Calculated properties

- Sr2Au3ZnGe4 (P-4m2): PBEsol+SOC plasma energy ħω_p along a 4.9 eV, plasma frequency ω$_{p}$ along c 3.1 eV
- CaLaPtZn (Amm2): PBEsol+SOC ħΩ_p 3.0 eV, Fermi velocity v$_{F}$ (rms) 0.36 ×10⁶ m/s, Fermi-level density of states g(E$_{F}$) summed over spin 0.65 per eV per atom, electron-phonon coupling strength 0.57, transport electron-phonon coupling constant 0.48, energy below which phonons contribute 50% of the transport coupling constant λ$_{tr}$ 8.8 meV
- cubic Laves phase LaMg$_{2}$: DFT-r2SCAN ħΩ_p 3.4 eV, Fermi velocity v$_{F}$ (rms) 0.42 ×10⁶ m/s, logarithmic average phonon frequency ω$_{log}$ 8.6 meV, root-mean-square phonon energy ħω_2 weighted by electron–phonon coupling 12 meV, λ⟨ω²⟩ 80 meV², phonon energy ħω where cumulative λ(ω) reaches λ/2 7.3 meV
- ScPt$_{5}$Si (P4/mmm): PBEsol+SOC ħΩ_p 4.0 eV, Fermi velocity v$_{F}$ (rms) 0.47 ×10⁶ m/s, logarithmic average phonon frequency ω$_{log}$ 14 meV, root-mean-square phonon energy ħω_2 weighted by electron–phonon coupling 19 meV, λ⟨ω²⟩ 68 meV², phonon energy ħω where cumulative λ(ω) reaches λ/2 13 meV
- HfAl$_{4}$C$_{4}$ (P$\bar{3}$m1): PBEsol+SOC ħΩ_p 2.1 eV, Fermi velocity v$_{F}$ (rms) 0.35 ×10⁶ m/s, Fermi-level density of states g(E$_{F}$) summed over spin 0.15 per eV per atom, electron-phonon coupling strength 0.22, transport electron-phonon coupling constant 0.29, energy below which phonons contribute 50% of the transport coupling constant λ$_{tr}$ 46 meV
- Sc$_{8}$As$_{4}$PS$_{3}$ (R$\bar{3}$m): DFT-r2SCAN plasma energy ħω_p along a 4.4 eV, plasma frequency ω$_{p}$ along c 4.5 eV
- ScGeSe (P4/nmm): DFT-r2SCAN ħΩ_p 5.4 eV, Fermi velocity v$_{F}$ (rms) 0.83 ×10⁶ m/s, Fermi-level density of states g(E$_{F}$) summed over spin 0.32 per eV per atom, electron-phonon coupling strength 0.57, transport electron-phonon coupling constant 0.65, energy below which phonons contribute 50% of the transport coupling constant λ$_{tr}$ 18 meV
- B2 FeCo (Pm$\bar{3}$m): DFT-PBEsol majority-spin plasma energy 5.6 eV, majority-spin DOS at E$_{F}$ 0.15 per eV per atom, EPC constant λ (majority spin) 0.081, electron–phonon transport coupling constant λ$_{tr}$ for majority-spin carriers 0.076, ω$_{p}$ for minority-spin electrons 3.0 eV, Fermi-level DOS of minority-spin electrons 0.63 per eV per atom
- Ti$_{5}$Al$_{2}$C$_{3}$ MAX phase: DFT-r2SCAN ħΩ_p 3.5 eV, Fermi velocity v$_{F}$ (rms) 0.45 ×10⁶ m/s, Fermi-level density of states g(E$_{F}$) summed over spin 0.30 per eV per atom, electron-phonon coupling strength 0.18, transport electron-phonon coupling constant 0.19, energy below which phonons contribute 50% of the transport coupling constant λ$_{tr}$ 34 meV
- WPt (Pmma): DFT-r2SCAN ħΩ_p 5.2 eV, Fermi velocity v$_{F}$ (rms) 0.52 ×10⁶ m/s, logarithmic average phonon frequency ω$_{log}$ 17 meV, root-mean-square phonon energy ħω_2 weighted by electron–phonon coupling 18 meV, λ⟨ω²⟩ 110 meV², phonon energy ħω where cumulative λ(ω) reaches λ/2 17 meV
- Ca$_{2}$Ni$_{7}$P$_{4}$ (Pmn2$_{1}$): DFT-PBEsol plasma energy ħω_p along a 2.7 eV, plasma frequency along the b axis 1.5 eV, plasma frequency ω$_{p}$ along c 1.2 eV
- Zr$_{5}$Al$_{2}$C$_{3}$ (R$\bar{3}$m): DFT-r2SCAN ħΩ_p 3.5 eV, Fermi velocity v$_{F}$ (rms) 0.54 ×10⁶ m/s, Fermi-level density of states g(E$_{F}$) summed over spin 0.27 per eV per atom, electron-phonon coupling strength 0.35, transport electron-phonon coupling constant 0.39, energy below which phonons contribute 50% of the transport coupling constant λ$_{tr}$ 15 meV
- Ni$_{5}$Al$_{3}$ (Cmmm): DFT-r2SCAN ħΩ_p 4.1 eV, Fermi velocity v$_{F}$ (rms) 0.40 ×10⁶ m/s, Fermi-level density of states g(E$_{F}$) summed over spin 0.47 per eV per atom, electron-phonon coupling strength 0.19, transport electron-phonon coupling constant 0.20, energy below which phonons contribute 50% of the transport coupling constant λ$_{tr}$ 22 meV
- SrNi3Ge2 (P63/mmc): DFT-r2SCAN ħΩ_p 4.9 eV, Fermi velocity v$_{F}$ (rms) 0.59 ×10⁶ m/s, Fermi-level density of states g(E$_{F}$) summed over spin 0.43 per eV per atom, electron-phonon coupling strength 0.25, transport electron-phonon coupling constant 0.27, energy below which phonons contribute 50% of the transport coupling constant λ$_{tr}$ 12 meV
- ullmannite-type NiSbSe: DFT-r2SCAN ħΩ_p 2.9 eV, Fermi velocity v$_{F}$ (rms) 0.34 ×10⁶ m/s, Fermi-level density of states g(E$_{F}$) summed over spin 0.55 per eV per atom, electron-phonon coupling strength 0.27, transport electron-phonon coupling constant 0.27, energy below which phonons contribute 50% of the transport coupling constant λ$_{tr}$ 16 meV
- MgZr$_{4}$Rh (P4/mmm): DFT-r2SCAN ħΩ_p 3.5 eV, Fermi velocity v$_{F}$ (rms) 0.39 ×10⁶ m/s, Fermi-level density of states g(E$_{F}$) summed over spin 0.67 per eV per atom, electron-phonon coupling strength 0.45, transport electron-phonon coupling constant 0.46, energy below which phonons contribute 50% of the transport coupling constant λ$_{tr}$ 12 meV
- Sc$_{3}$NiZn$_{2}$ (P4/mmm): DFT-r2SCAN plasma energy ħω_p along a 5.0 eV, plasma frequency ω$_{p}$ along c 4.5 eV
- VWMo$_{6}$ (P4/mmm): PBEsol+SOC ħΩ_p 6.7 eV, Fermi velocity v$_{F}$ (rms) 0.71 ×10⁶ m/s, logarithmic average phonon frequency ω$_{log}$ 24 meV, root-mean-square phonon energy ħω_2 weighted by electron–phonon coupling 26 meV, λ⟨ω²⟩ 200 meV², phonon energy ħω where cumulative λ(ω) reaches λ/2 25 meV
- CaAg (Cmcm): DFT-r2SCAN plasma energy ħω_p along a 4.4 eV, plasma frequency along the b axis 4.6 eV, plasma frequency ω$_{p}$ along c 6.0 eV
- Zr3Hg (Pm-3n): DFT-r2SCAN ħΩ_p 3.6 eV, Fermi velocity v$_{F}$ (rms) 0.38 ×10⁶ m/s, logarithmic average phonon frequency ω$_{log}$ 15 meV, root-mean-square phonon energy ħω_2 weighted by electron–phonon coupling 16 meV, λ⟨ω²⟩ 87 meV², phonon energy ħω where cumulative λ(ω) reaches λ/2 16 meV
- YNiSi$_{3}$ (Cmmm): DFT-r2SCAN ħΩ_p 4.2 eV, Fermi velocity v$_{F}$ (rms) 0.69 ×10⁶ m/s, logarithmic average phonon frequency ω$_{log}$ 19 meV, root-mean-square phonon energy ħω_2 weighted by electron–phonon coupling 23 meV, λ⟨ω²⟩ 260 meV², phonon energy ħω where cumulative λ(ω) reaches λ/2 18 meV
- Fe5Si (P-3m1): DFT-PBEsol majority-spin plasma energy 2.4 eV, majority-spin DOS at E$_{F}$ 0.26 per eV per atom, EPC constant λ (majority spin) 0.15, electron–phonon transport coupling constant λ$_{tr}$ for majority-spin carriers 0.16, ω$_{p}$ for minority-spin electrons 2.2 eV, Fermi-level DOS of minority-spin electrons 0.47 per eV per atom
- ScPdGe (P-62m): DFT-r2SCAN ħΩ_p 3.8 eV, Fermi velocity v$_{F}$ (rms) 0.38 ×10⁶ m/s, Fermi-level density of states g(E$_{F}$) summed over spin 0.65 per eV per atom, electron-phonon coupling strength 0.63, transport electron-phonon coupling constant 0.63, energy below which phonons contribute 50% of the transport coupling constant λ$_{tr}$ 12 meV
- Ca$_{2}$Ir$_{2}$Cu (Immm): DFT-r2SCAN ħΩ_p 4.5 eV, Fermi velocity v$_{F}$ (rms) 0.68 ×10⁶ m/s, logarithmic average phonon frequency ω$_{log}$ 13 meV, root-mean-square phonon energy ħω_2 weighted by electron–phonon coupling 14 meV, λ⟨ω²⟩ 52 meV², phonon energy ħω where cumulative λ(ω) reaches λ/2 12 meV